Calculated properties

Al1 Hf1 (space group No. 187), under uniaxial strain of -1% in the [1-100] direction by vdW-DF-cx → volume 19.2 Å³/atom
ordered TiSi0.5Ge0.5 (space group No. 10), (001) biaxial strain, ε = -1.5% by DFT (PBEsol) → volume 14.6 Å³/atom
Cd1 Mg1 Se10 Sn8 (space group No. 156) by DFT (PBEsol) → volume 31.4 Å³/atom
Ge2 Se3 Sn1 (space group No. 12) by MACE-MPA-0 (machine-learned potential) → volume 24.2 Å³/atom